## ReWVSe3S3 [P6_3]
r²SCAN+rVV10 results
volume: 19 Å³/atom